Computed values

| Formula | Space group | Case | Functional | Remark | Result |
|---|---|---|---|---|---|
| normal spinel magnesium aluminate | - | Ga substitutional on Al | r2SCAN meta-GGA | this charge state isn't settled | d_min(Ga–O), q = +1 1.88 Å; off-center distance of the Ga dopant, charge state +1 0.19 Å |
| rhombohedral barium titanate | - | Ga substitutional on Ti | HSE06 hybrid DFT | - | d_min(Ga–O), q = +1 1.86 Å; off-center distance of the Ga dopant, charge state +1 0.21 Å; d_min(Ga–O), q = -1 1.99 Å; off-center distance of the Ga dopant, charge state -1 0.06 Å |
| cubic yttrium oxide | - | Ga substitutional on Y, site 8a, first coordination shell 6 × O, average site–O distance 2.28 Å | r2SCAN meta-GGA | this charge state isn't settled | d_min(Ga–O), q = +3 1.86 Å; off-center distance of the Ga dopant, charge state +3 0.52 Å; d_min(Ga–O), q = +1 2.00 Å; off-center distance of the Ga dopant, charge state +1 0.16 Å; d_min(Ga–O), q = 0 2.10 Å; off-center distance of the Ga dopant, charge state 0 0.01 Å |
| paratellurite (tellurium dioxide) | - | Ga substitutional on Te | HSE06 hybrid DFT | this charge state isn't settled | d_min(Ga–O), q = -1 1.81 Å; off-center distance of the Ga dopant, charge state -1 0.50 Å; d_min(Ga–O), q = -3 1.80 Å; off-center distance of the Ga dopant, charge state -3 0.53 Å |
| B-tantalum pentoxide | - | Ga substitutional on Ta | DD-RSH-CAM | - | d_min(Ga–O), q = 0 1.83 Å; off-center distance of the Ga dopant, charge state 0 0.24 Å; d_min(Ga–O), q = -1 1.91 Å; off-center distance of the Ga dopant, charge state -1 0.18 Å; d_min(Ga–O), q = -2 1.88 Å; off-center distance of the Ga dopant, charge state -2 0.08 Å |
| ferroelectric lithium niobate | - | Ga substitutional on Nb | r2SCAN meta-GGA | - | d_min(Ga–O), q = -2 1.93 Å; off-center distance of the Ga dopant, charge state -2 0.04 Å |
| tetragonal lead titanate | P4mm | Ga substitutional on Ti | DD-RSH-CAM | this charge state isn't settled | d_min(Ga–O), q = +1 1.87 Å; off-center distance of the Ga dopant, charge state +1 0.13 Å; d_min(Ga–O), q = -1 1.82 Å; off-center distance of the Ga dopant, charge state -1 0.09 Å |
| triclinic ordered Hf0.5Zr0.5O2 | P-1 | Ga substitutional on Zr, ordered phase of the alloy | DD-RSH-CAM | - | d_min(Ga–O), q = +1 1.91 Å; off-center distance of the Ga dopant, charge state +1 0.21 Å; d_min(Ga–O), q = -1 1.92 Å; off-center distance of the Ga dopant, charge state -1 0.17 Å; d_min(Ga–O), q = -2 1.92 Å; off-center distance of the Ga dopant, charge state -2 0.30 Å |
| zircon-type hafnium silicate | - | Ga substitutional on Hf | DD-RSH-CAM | - | d_min(Ga–O), q = +1 1.93 Å; off-center distance of the Ga dopant, charge state +1 0.43 Å; d_min(Ga–O), q = -1 2.05 Å; off-center distance of the Ga dopant, charge state -1 0.01 Å; d_min(Ga–O), q = -3 2.32 Å; off-center distance of the Ga dopant, charge state -3 0.00 Å |
| orthorhombic Si2ON2 (disilicon dinitride oxide) | Cmc21 | Ga substitutional on Si | r2SCAN meta-GGA | - | d_min(Ga–O), q = 0 1.78 Å; off-center distance of the Ga dopant, charge state 0 0.16 Å; d_min(Ga–O), q = -1 1.81 Å; off-center distance of the Ga dopant, charge state -1 0.07 Å; d_min(Ga–N), q = -3 1.96 Å; off-center distance of the Ga dopant, charge state -3 0.47 Å |